Task: estimate the HSE12 result for the magnesium vanadium chloride MgV2Cl6 [C2/m] (remark: not the ground state).
Answer: theoretical band gap Eg 4.83 eV

Q: What does PBEsol give for a W-for-Nb substitution in half-Heusler NbCoGe (substitution level 1/8) (remark: doubtful: the moment doesn't fit the electron count, so bands are partly filled on this k-mesh)?
A: The net spin magnetisation per cell is 0.528 μ_B and the highest spin moment of any atom is 0.057 μ_B.